Calculated properties

Within DFT (PBEsol), InGa5As6 [R3] is found to have a bulk elastic modulus of 66 GPa. cubic OsSrLi2O6 [#225] was studied in WC (remark: doubtful: it includes the strain energy of another functional's geometry), where its formation enthalpy equals -1.54 eV per atom.